Q: What does SCAN give for BiRu3Hf3AsP in P-6 (remark: doubtful: it includes the strain energy of another functional's geometry)?
A: The enthalpy of mixing ΔH_mix from the P3 end members Hf3Ru3BiAs2 and Hf3Ru3BiP2 is -19.69 meV atom⁻¹.